At the r2SCAN-D4//ωB97X-D3(BJ) level, the gas-phase dissociative electron attachment e⁻ + PMe2(OSiMe3) → PMe(OSiMe3) + CH3⁻ (remark: not checked against measurements) shows a thermochemical threshold energy at 0 K of 2.91 eV.

At the PBE0-D3(BJ)//ωB97X-D3(BJ) level, dissociative electron attachment to gas-phase IrI4 yielding I⁻ and IrI3 (remark: not checked against measurements; a ground state's spin is unsure) shows a thermochemical threshold energy at 0 K of -0.90 eV.

At the ωB97M-V//ωB97X-D3(BJ) level, dissociative electron capture by gaseous SeO2F2 to give SeOF2⁻ and atomic oxygen (remark: not checked against measurements; unsure, as CCSD(T) disagrees) shows a thermochemical threshold energy at 0 K of 0.03 eV.

According to B2GP-PLYP-D3(BJ)//ωB97X-D3(BJ), the gas-phase dissociative electron attachment e⁻ + CH2Ph → Ph + CH2⁻ (parent molecule: benzyl radical) (remark: not checked against measurements; spin-contaminated) has a thermochemical threshold energy at 0 K of 4.57 eV.

At the B2GP-PLYP-D3(BJ)//ωB97X-D3(BJ) level, dissociative electron capture by gaseous CF3COF to give CF2CFO⁻ and atomic fluorine (parent molecule: trifluoroacetyl fluoride) (remark: not checked against measurements) shows a thermochemical threshold energy at 0 K of 2.82 eV.

At the PBE0-D3(BJ)//ωB97X-D3(BJ) level, the gas-phase dissociative electron attachment e⁻ + HfCl2(OEt) → HfCl(OEt) + Cl⁻ (remark: not checked against measurements; the spin-orbit correction may lower a closed shell slightly too much) shows a thermochemical threshold energy at 0 K of 1.75 eV.

According to B2GP-PLYP-D3(BJ)//ωB97X-D3(BJ), the gas-phase dissociative ionization e⁻ + Pt(CO)2(SMe2) → Pt(CO)2⁺ + Me2S + 2 e⁻ (remark: not checked against measurements) has a thermochemical threshold energy at 0 K of 10.02 eV.

At the CCSD(T)//ωB97X-D3(BJ) level, e + WO(OH) → OH + WO+ + 2e (dissociative ionization, gas phase) (remark: not checked against measurements) shows a thermochemical threshold energy at 0 K of 12.69 eV.

According to ωB97M-V//ωB97X-D3(BJ), electron-impact ion-pair formation from gas-phase PtS2 giving PtS⁺ and S⁻ (remark: not checked against measurements; unsure, as CCSD(T) disagrees; spin-contaminated) has a thermochemical threshold energy at 0 K of 10.16 eV.

According to r2SCAN-D4//ωB97X-D3(BJ), e + AlF(NH2)2 → NH2 + AlF(NH2)+ + 2e (dissociative ionization, gas phase) (remark: not checked against measurements) has a thermochemical threshold energy at 0 K of 12.07 eV.

According to ωB97M-V//ωB97X-D3(BJ), the gas-phase dissociative electron attachment e⁻ + MoMeCl5 → MoCl5 + CH3⁻ (remark: not checked against measurements) has a thermochemical threshold energy at 0 K of 0.27 eV.

At the r2SCAN-D4//ωB97X-D3(BJ) level, the gas-phase dissociative ionization e⁻ + Nb(NtBu)(OH) → Nb(OH) + NtBu⁺ (rearranged) + 2 e⁻ (remark: not checked against measurements; a ground state's spin is unsure) shows a thermochemical threshold energy at 0 K of 11.08 eV.